CH3C(CH)NCCHN adsorbed on the Al/Co-terminated CoAl(110) surface by r2SCAN+rVV10//rev-vdW-DF2 (remark: the same calculation in rev-vdW-DF2 missed its lab check; the energy of spin polarization is rev-vdW-DF2's; the slab's lower magnetic state isn't used) => ΔE_form with CH4, NH3 and H2 gases as the energy reference 6.07 eV
CH3CCHC(CH2)O/Mo(110) adsorption system by optB88-vdW//rev-vdW-DF2 (remark: the same calculation in rev-vdW-DF2 missed its lab check) => ΔE_form with CH4, H2O and H2 gases as the energy reference 2.50 eV
CH3N adsorbed on the Si-terminated Mo3Si(110) surface by RPBE//rev-vdW-DF2 (remark: the same calculation in rev-vdW-DF2 missed its lab check) => ΔE_form with CH4, NH3 and H2 gases as the energy reference 1.16 eV
COOH/Ir(111) adsorption system by RPBE//rev-vdW-DF2 (remark: the same calculation in rev-vdW-DF2 missed its lab check) => ΔE_form with H2O, CH4 and H2 gases as the energy reference 1.90 eV
CH3CHCH3 adsorbed on Si-terminated NiSi2(111) by RPBE//rev-vdW-DF2 (remark: the same calculation in rev-vdW-DF2 missed its lab check) => formation energy relative to CH4(g) and H2(g) 1.93 eV
C vacancy close to the SiO2/4H-SiC interface, SiO2 covering both polar faces of the 4H-SiC, 0.6 Å into the 4H-SiC from interface 2, the C face, (000-1), of 4H-SiC against SiO2, at a site bonded to 4 Si, Fermi level at the VBM of 4H-SiC, against graphite by HSE06 (remark: one site in one model; the defect moves or rebonds away from this site; not checked against measurements) => formation energy for a defect charge of +2 1.09 eV, formation energy for a defect charge of +1 2.51 eV
SiHN(CH3)2* on Si-terminated HfSi(210) (cell axes b < c < a) by optB88-vdW//rev-vdW-DF2 (remark: the same calculation in rev-vdW-DF2 missed its lab check) => formation energy with CH4(g), NH3(g), SiH4(g) and H2(g) as reference species 0.11 eV
Cl interstitial defect in a low-density amorphous InGaZnO4 network (5.53 g cm⁻³), at a site where it rests at charge -1 as a chloride ion, with Cl bonded to Zn at 2.32 Å, Fermi level at the conduction band minimum, against ½Cl2 by HSE06 (relaxed in HSE06) (remark: a learned potential made the glass; not checked against measurements; one site in one model) => energy of formation for charge state -1 -1.21 eV
H2 molecule at an interstitial site in amorphous InGaZnO with an In:Ga:Zn ratio of 5:1:3, mean over sites beside voids, Fermi level at the conduction band minimum, against H2 gas by HSE06 (remark: a learned potential made the glass; not checked against measurements) => E_f(intact H2, q = 0) 0.32 eV
Sc(CH3NC(CH3)NCH2)(Me-amd) adsorbed on Sc/Si-terminated ScSi(010) (axes c < a < b), Me-amd: N,N'-dimethylacetamidinate by optB88-vdW//rev-vdW-DF2 (remark: the same calculation in rev-vdW-DF2 missed its lab check) => formation energy relative to Sc(s), CH4(g), NH3(g) and H2(g) 3.04 eV
BN adsorbed on the Si-terminated CoSi2(111) surface by RPBE//rev-vdW-DF2 (remark: the same calculation in rev-vdW-DF2 missed its lab check) => ΔE_form with BH3, NH3 and H2 gases as the energy reference 0.11 eV
Cl_O in amorphous In-Zn oxide (In:Zn = 1:3), at an O site originally bonded to Zn at 2.02 Å, In at 2.11 Å, In at 2.11 Å, In at 2.45 Å, Fermi level at the conduction band minimum, against ½Cl2 and ½O2 by HSE06 (remark: a learned potential made the glass; not checked against measurements; one site in one model) => energy of formation for charge state +1 1.80 eV
interstitial O in amorphous In-Ga-Zn oxide (In:Ga:Zn = 1:1:2), at a site where it rests at charge 0 as a peroxide ion, with O bonded to Ga at 1.89 Å, Ga at 1.97 Å, and O bonded to Zn at 2.10 Å, In at 2.14 Å, Fermi level at the conduction band minimum, against ½O2 by HSE06 (remark: a learned potential made the glass; not checked against measurements, and a related check on crystals missed; a single hole may be bound too weakly; one site in one model) => energy of formation for charge state -1 0.32 eV
N on O's site in amorphous Ga-Zn oxide (Ga:Zn = 1:5), at an O site originally bonded to Ga at 1.81 Å, Zn at 1.86 Å, Zn at 1.92 Å, Fermi level at the conduction band minimum, against ½N2 and ½O2 by DD-PBE0 (remark: a learned potential made the glass; not checked against measurements, and a related check on crystals missed; one site in one model; includes a lasting rearrangement of the glass) => energy of formation for charge state +1 5.46 eV
Cl_O in amorphous Ga-Zn oxide (Ga:Zn = 1:2), at an O site originally bonded to Zn at 1.90 Å, Zn at 1.92 Å, Zn at 1.95 Å, Zn at 2.04 Å, Fermi level at the conduction band minimum, against ½Cl2 and ½O2 by DD-PBE0 (remark: a learned potential made the glass; not checked against measurements; one site in one model) => energy of formation for charge state -1 2.15 eV
atomic Si adsorbed on Ni/Si-terminated NiSi(111) precovered with 7.8 O per nm², 1.16 nm² cell by rev-vdW-DF2 (remark: this method missed its lab check on clean surfaces; the surface itself rearranges; the layer rearranges into a lower form than its reference; the layer has a lower arrangement that the search missed; the search may have missed a lower arrangement of the layer) => formation energy relative to SiH4(g) and H2(g) -0.85 eV, change in adsorption energy relative to the clean surface (positive = weaker binding) -0.15 eV
Ru(dmbd)(CO)2 adsorbed on Ru/Si-terminated CsCl-type RuSi(110), dmbd: 2,3-dimethylbutadiene by rev-vdW-DF2 (remark: this method missed its lab check) => formation energy relative to Ru(s), CH4(g), H2O(g) and H2(g) 7.35 eV
CN adsorbed on Al/Ni-terminated NiAl(110) precovered with 6.4 CN per nm², 0.94 nm² cell by RPBE//rev-vdW-DF2 (remark: the same calculation in rev-vdW-DF2 missed its lab check on clean surfaces; the layer rearranges into a higher form than its reference, and a lower one may exist) => ΔE_form with CH4, NH3 and H2 gases as the energy reference 3.50 eV, change in adsorption energy relative to the clean surface (positive = weaker binding) 0.53 eV
CH3CH(CH3)NC(CH3)N/Cu(111) adsorption system by r2SCAN+rVV10//rev-vdW-DF2 (remark: the same calculation in rev-vdW-DF2 missed its lab check) => ΔE_form with CH4, NH3 and H2 gases as the energy reference 4.84 eV
Ta(NH2)Cl adsorbed on N-terminated ε-TaN(10-11) by optB88-vdW//rev-vdW-DF2 (remark: the same calculation in rev-vdW-DF2 missed its lab check) => formation energy relative to Ta(s), HCl(g), NH3(g) and H2(g) -3.44 eV
nitrogen vacancy near the Si4O5N2/Si(001) interface, 3.0 Å into the amorphous Si4O5N2 from interface 2, at a site bonded to 3 Si, Fermi level at the VBM of Si, against N2 molecules by HISS (remark: one site in one model; the defect moves or rebonds away from this site; not checked against measurements) => formation energy for a defect charge of +1 2.91 eV, formation energy for a defect charge of -1 4.60 eV
ScCp adsorbed on Al/Sc-terminated Al3Sc(111) by rev-vdW-DF2 (remark: this method missed its lab check) => energy of formation from Sc(s), CH4(g) and H2(g) 3.57 eV
an interstitial O2 molecule in amorphous In-Ga-Zn oxide (In:Ga:Zn = 2:3:1), at a site beside a void where it rests at charge 0 as a triplet O2 molecule, with O bonded to no metal, and O bonded to Zn at 2.21 Å, Fermi level at the conduction band minimum, against O2 gas by HSE06 (remark: a learned potential made the glass; not checked against measurements, and a related check on crystals missed; without dispersion; one site in one model) => energy of formation for charge state 0 1.91 eV, energy of formation for charge state -1 0.66 eV, energy of formation for charge state -2 0.15 eV
CCC adsorbed on Si-terminated Mo5Si3(110) by optB88-vdW//rev-vdW-DF2 (remark: the same calculation in rev-vdW-DF2 missed its lab check) => formation energy relative to CH4(g) and H2(g) 4.99 eV
CH2N/MoSi2(10-11) (hexagonal phase, Si termination) by optB88-vdW//rev-vdW-DF2 (remark: the same calculation in rev-vdW-DF2 missed its lab check) => ΔE_form with CH4, NH3 and H2 gases as the energy reference 0.78 eV
H interstitial in 4:1:1 (In:Ga:Zn) amorphous In-Ga-Zn oxide, mean over sites, Fermi level at the conduction band minimum, against ½H2 by HSE06 (remark: a learned potential made the glass; not checked against measurements; some of its traps are shallow in r2SCAN, and may ionise in a larger cell) => energy of formation for charge state -1 0.81 eV
nitrogen vacancy near the Si2N2O/Si(001) interface, 2.6 Å into the amorphous Si2N2O from interface 2, at a site bonded to 3 Si, Fermi level at the VBM of Si, against N2 molecules by HSE06 (remark: one site in one model; the defect moves or rebonds away from this site; a lower state of another sort isn't counted; not checked against measurements) => formation energy for a defect charge of 0 3.46 eV, formation energy for a defect charge of -1 4.86 eV
TaHBr4 adsorbed on the Al-terminated Al3Ta(110) surface by optB88-vdW//rev-vdW-DF2 (remark: the same calculation in rev-vdW-DF2 missed its lab check) => energy of formation from Ta(s), HBr(g) and H2(g) -5.99 eV
O vacancy in the near-interface region of amorphous HfO2 on a single WSe2 layer, 1.5 Å into the amorphous HfO2 from interface 2, at a site bonded to 3 Hf, Fermi level at the VBM of monolayer WSe2, against O2 molecules by HSE06+D3(BJ) (remark: one site in one model; not checked against measurements) => formation energy for a defect charge of +1 4.77 eV, formation energy for a defect charge of 0 6.59 eV
O interstitial in 5:1:6 (In:Ga:Zn) amorphous In-Ga-Zn oxide, at a site where it rests at charge 0 as a peroxide ion, with O bonded to Zn at 2.00 Å, In at 2.18 Å, and O bonded to Zn at 2.05 Å, In at 2.20 Å, In at 2.34 Å, Fermi level at the conduction band minimum, against ½O2 by DD-PBE0 (remark: a learned potential made the glass; not checked against measurements, and a related check on crystals missed; one site in one model; includes a lasting rearrangement of the glass) => energy of formation for charge state -2 -1.38 eV
Ti(N(CH3)2)/Al3Ti(110) (Al-terminated) by rev-vdW-DF2 (remark: this method missed its lab check; the program warned about an electronic state) => formation energy relative to Ti(s), CH4(g), NH3(g) and H2(g) 1.13 eV
SiHI2 adsorbed on the Si-terminated NbSi2(10-12) surface by r2SCAN+rVV10//rev-vdW-DF2 (remark: the same calculation in rev-vdW-DF2 missed its lab check; some starts fell apart, so it may be short-lived) => ΔE_form with HI, SiH4 and H2 gases as the energy reference -2.62 eV